Simulation summary

Crystal & Symmetry & Method & Result \\
\hline
ZrMn2Te4 & C2/m & r2SCAN+rVV10 & heat of formation -0.73 eV atom⁻¹ \\
EuNbF6 & R-3m & r2SCAN & heat of formation -3.58 eV atom⁻¹ \\
BiSn5 & P6/mmm & r2SCAN & 11 component of the elastic stiffness tensor in Voigt notation 94.6 GPa; 12 component of the elastic stiffness tensor in Voigt notation 57.6 GPa; 13 component of the elastic stiffness tensor in Voigt notation 4.4 GPa; 33 component of the elastic stiffness tensor in Voigt notation 144 GPa; 44 component of the elastic stiffness tensor in Voigt notation 22.7 GPa \\
GaBa3O & Pnma & r2SCAN+rVV10 & 11 component of the elastic stiffness tensor in Voigt notation 58.5 GPa; 12 component of the elastic stiffness tensor in Voigt notation 26.8 GPa; 13 component of the elastic stiffness tensor in Voigt notation 24.9 GPa; 22 component of the elastic stiffness tensor in Voigt notation 54.7 GPa; 23 component of the elastic stiffness tensor in Voigt notation 29.4 GPa; 33 component of the elastic stiffness tensor in Voigt notation 61.5 GPa \\